surface decomposition of SiBrI₃* to SiI₃* + Br* on the Si termination of Mo₃Si(110) by rev-vdW-DF2 (remark: this method missed its lab check; it probably has a faster way to split; no saddle was found on the path) -> energy of the proposed path's top above the adsorbed reactant 0.47 eV, energy of the proposed path's top relative to the gas-phase reactant -2.02 eV
dissociation of adsorbed Al(C₂H₅)Cl into adsorbed Al(C₂H₅) and Cl on the Al/Ni-terminated NiAl(110) surface by optB88-vdW//rev-vdW-DF2 (remark: the same calculation in rev-vdW-DF2 missed its lab check; no saddle was found on the path; the top lies below the separated reactants or products) -> energy of the proposed path's top above the adsorbed reactant 0.48 eV
the reaction IrH(PF3)4* → Ir(PF3)4* + H* on Al/Ir-terminated IrAl(110) by r2SCAN+rVV10//rev-vdW-DF2 (remark: the same calculation in rev-vdW-DF2 missed its lab check; no saddle, as the path falls straight to the products; further bonds break past the saddle) -> energy of the proposed path's top above the adsorbed reactant 0.34 eV, energy of the proposed path's top relative to the gas-phase reactant -0.37 eV
reaction O2* → 2 O* on Ru(0001) precovered with 2.0 tmm per nm², 1.02 nm² cell, tmm: trimethylenemethane by rev-vdW-DF2 (remark: this method missed its lab check on clean surfaces' barriers; an adsorbed state may be short-lived; it may split as it lands; no saddle, as the path falls straight to the products; the top lies below the separated reactants or products) -> energy of the proposed path's top above the adsorbed reactant -0.06 eV
elementary step SiH₄* → SiH₃* + H* on Cl-covered Rh(111) with 4.0 preadsorbed Cl atoms per nm², A = 1.01 nm² by rev-vdW-DF2 (remark: this method missed its lab check on clean surfaces' barriers; an adsorbed state may be short-lived; it may split as it lands; no saddle was found on the path; further bonds break past the saddle) -> energy of the proposed path's top above the adsorbed reactant 0.07 eV
the reaction Co(CO)(NO)* → Co(NO)* + CO* on Si-terminated CoSi2(111) by RPBE//rev-vdW-DF2 (remark: no saddle, as the path falls straight to the products) -> energy of the proposed path's top above the adsorbed reactant 0.39 eV
SiHCH₃(ads) → SiCH₃(ads) + H(ads) on the Ni(111) surface by r2SCAN+rVV10//rev-vdW-DF2 (remark: the same calculation in rev-vdW-DF2 missed its lab check; a stray imaginary mode, so a lower structure may lie near; no saddle was found on the path) -> energy of the proposed path's top above the adsorbed reactant 0.00 eV
MoO₂(acac)* → MoO₂* + acac* on Mo(111), acac: acetylacetonate by optB88-vdW//rev-vdW-DF2 (remark: the same calculation in rev-vdW-DF2 missed its lab check; an earlier saddle may be higher; no saddle, and the path may rise further) -> energy of the proposed path's top above the adsorbed reactant 0.50 eV
reaction Ir(cyclo[C(CHCH3)CHCHCHCH])(cod)* → Ir(cod)* + cyclo[C(CHCH3)CHCHCHCH]* on Si-terminated IrSi(011) (axes b < a < c), cod: 1,5-cyclooctadiene by RPBE//rev-vdW-DF2 (remark: no saddle was found on the path) -> energy of the proposed path's top above the adsorbed reactant 0.14 eV
Al–ligand bond breaking on Al-terminated Al₃Ti(110) (Al(CH₃CH(CH₂)CH₃)(CH₃)* → Al(CH₃CH(CH₂)CH₃)* + CH₃*) by rev-vdW-DF2 (remark: this method missed its lab check; no saddle, as the path falls straight to the products) -> energy of the proposed path's top above the adsorbed reactant 0.05 eV
SiH₃I(ads) → SiH₃(ads) + I(ads) on Si-terminated RhSi(011) (MnP type, axes b < a < c) by rev-vdW-DF2 (remark: this method missed its lab check; a pose with a barely broken bond is lower; no saddle was found on the path) -> energy of the proposed path's top above the adsorbed reactant 0.28 eV
the reaction W(C2H5)F4* → W(C2H5)F3* + F* on W(110) by RPBE//rev-vdW-DF2 (remark: no saddle, as the path falls straight to the products) -> energy of the proposed path's top above the adsorbed reactant 0.11 eV
the reaction Cu(Me-amd)* → Cu* + Me-amd* on Al-terminated θ-CuAl2(001), Me-amd: N,N'-dimethylacetamidinate by optB88-vdW//rev-vdW-DF2 (remark: the same calculation in rev-vdW-DF2 missed its lab check; no saddle, as the path falls straight to the products) -> energy of the proposed path's top above the adsorbed reactant 0.31 eV, energy of the proposed path's top relative to the gas-phase reactant -4.18 eV
BHOC(CH₃)(CHC(CH₃)(O))(a) → BOC(CH₃)(CHC(CH₃)(O))(a) + H(a) on iridium(111) by RPBE//rev-vdW-DF2 (remark: no saddle, as the path falls straight to the products) -> energy of the proposed path's top above the adsorbed reactant 0.37 eV
the reaction MoOI2* → MoOI* + I* on Si-terminated tetragonal MoSi2(112) by optB88-vdW//rev-vdW-DF2 (remark: the same calculation in rev-vdW-DF2 missed its lab check; the surface itself rearranges; no saddle, as the path falls straight to the products; the top lies below the separated reactants or products) -> energy of the proposed path's top above the adsorbed reactant -0.09 eV
Al(CH₃)₃Cl(ads) → Al(CH₃)₂Cl(ads) + CH₃(ads) on mixed-terminated (Al/Co) CoAl(110) by rev-vdW-DF2 (remark: this method missed its lab check; no saddle, as the path falls straight to the products; further bonds break past the saddle) -> energy of the proposed path's top above the adsorbed reactant 0.28 eV